[r2SCAN ΔSCF] sphalerite-type cadmium telluride, As–P complex (AsTe–PTe), charge +2, atom: Cd with 1 P at 2.50 Å and 2 Te at 2.78 to 2.79 Å, 2.5 Å from the defect (remark: such values missed their lab check, which had only other elements): Cd 3d core-electron binding energy shift (ΔCEBE) relative to the pristine lattice = 0.71 eV, Cd 3d initial-state CLS vs. defect-free bulk = 0.69 eV, final-state contribution to the Cd 3d core-level shift relative to the perfect crystal = 0.02 eV